Compound; Symmetry; System; Method; Remark; Result; measured
W4TaN5; P-6m2; -; r2SCAN-L; -; formation energy -0.38 eV/atom; -
Sn2WMoS8; P3m1; -; rVV10; -; computed E_gap 0.00 eV; -
LiHg2BSe4; I-4; +3% biaxial strain in the (001) plane; r2SCAN meta-GGA; -; lowest optical phonon frequency at Γ (imaginary shown as negative) 27.54 cm^-1; -
Li2ZnAsS4; I-42m; -; DFT (PBEsol); -; computed E_gap 0.00 eV; -
LaRuRhP2; I-4m2; -; LAK; -; computed E_gap 0.00 eV; -
GeSbTe3; P21/m; -; HSE06 hybrid DFT; doubtful; D(E) averaged from about 0.2 eV below to about 0.2 eV above EF 0.470 states/eV per atom; -
Nb5Al3; Cmmm; constrained to the Nb5In3 lattice; HSE06 hybrid DFT; -; D(E) averaged from about 0.2 eV below to about 0.2 eV above EF 0.542 states/eV per atom; -
BaSr3Cl4Br4; I4mm; -; SevenNet-0 (machine-learned potential); -; volume per atom 33.0 Å^3/atom; -
HfSiC2; Cm; -; DFT (PBEsol); doubtful; directionally averaged hole effective mass (harmonic mean) 1.176 m_e; -
BeZnS2; P-4m2; +1.5% uniaxial strain along [001]; mBEEF; -; volume per atom 17.2 Å^3/atom; -
BaSrFe2C6; Fm-3m; -; r2SCAN meta-GGA; -; "D(E) averaged from about 0.2 eV below to about 0.2 eV above EF 0.591 states/eV per atom; electron spin polarization in an energy window around EF 72.83 %; largest local spin magnetic moment μ_spin 1.720 Bohr magnetons"; -
TaHfInC; P-6m2; -; PET-MAD-S 1.6 (machine-learned potential); -; volume per atom 16.6 Å^3/atom; -
PtSe2; R-3m; -; r2SCAN+D3(BJ); -; "cell length a 3.692 Å; lattice constant c 17.17 Å; crystal density 8.680 g/cm3; average nearest-neighbor distance 2.507 Å; shortest Se–X distance (X in the first shell) 2.507 Å; largest Se–ligand distance in the first coordination shell 2.507 Å"; PtSe2 (P-3m1): density 9.53 g/cm³
Al5P4Sb; R3m; -; PET-OMat-S (machine-learned potential); -; K0 72 GPa; -
Co2IrSi3; P4/mmm; -; DFT (PBEsol); -; "second-order elastic constant C33 293.6 GPa; second-order elastic constant C44 65.35 GPa; VRH Poisson's ratio 0.394; longitudinal sound speed in the polycrystalline material 5.767 km/s; transverse acoustic velocity vT in polycrystalline form 2.415 km/s; elastic Debye temperature θD 362.3 K"; -
PbSnTeSe; P21/m; +3.6% shear strain between [100] and [010]; r2SCAN meta-GGA; -; lowest optical phonon frequency at Γ (imaginary shown as negative) -41.51 cm^-1; -
TiSi2Se6; P-31m; -; MS1; -; volume per atom 20.7 Å^3/atom; -
Ti3ZnC; P63/mmc; -; r2SCAN meta-GGA; -; formation energy -0.49 eV/atom; -
BaLaH5; C2/c; -; HSE06 hybrid DFT; without LO-TO splitting; highest phonon wavenumber at q = 0 (without LO–TO splitting) 1206 cm^-1; -
CuNbO3; C2/m; +3% (100) biaxial strain; r2SCAN+D3(BJ)-ATM; -; lowest optical phonon frequency at Γ (imaginary shown as negative) 39.73 cm^-1; -
CuAt; F-43m; -; DFT (PBEsol); -; formation energy -0.07 eV/atom; -
TiRuNiAl; F-43m; constrained to the TiRuRhAl lattice; DFT (PBEsol); -; "D(E) averaged from about 0.2 eV below to about 0.2 eV above EF 0.760 states/eV per atom; average Fermi velocity 3.226 10⁵ m/s; largest local spin magnetic moment μ_spin 0.000 Bohr magnetons"; -
CuC2N3; Cmcm; -; HSE06+D3(BJ); -; volume per atom 13.6 Å^3/atom; -
BaSnF6; R-3; -; r2SCAN meta-GGA; -; formation energy -3.37 eV/atom; -
Sc4Ag4AlIn3; Imm2; -; HSE06 hybrid DFT; -; volume per atom 20.6 Å^3/atom; -
Cs5H3F2; C2/m; -; HSE06 hybrid DFT; -; computed E_gap 3.89 eV; -
MgTe; F-43m; +2% uniaxial deformation along [001], cell otherwise fixed; GW (G0W0@r2SCAN); -; computed direct gap Eg,dir 3.896 eV; unstrained MgTe (zincblende, F-43m): band gap 3.4 eV (direct, low temperature)
Ti6Nb2VZn3; Cmmm; (001) in-plane biaxial strain of +2.4%, no out-of-plane cell relaxation; HISS; -; "D(E) averaged from about 0.4 eV below to about 0.4 eV above EF 0.829 states/eV per atom; E(ε) − E(0) 15.98 meV atom⁻¹; average in-plane stress (σxx + σyy)/2 (tensile > 0) 6.246 GPa"; -
Ti2C; P-3m1; -; LAK; -; volume per atom 13.6 Å^3/atom; -
V5Ga; Cmmm; -; HSE06 hybrid DFT; -; elastic Debye temperature θD 476.2 K; -
HfPbO4; Cmmm; -; PET-OMAD-S (machine-learned potential); -; lowest optical phonon frequency at Γ (imaginary shown as negative) -46.43 cm^-1; -
RbSrCO3F; P-6m2; +1% (10-10) biaxial strain; r2SCAN meta-GGA; -; "E(ε) − E(0) 1.014 meV atom⁻¹; average in-plane stress (σxx + σyy)/2 (tensile > 0) 0.953 GPa"; -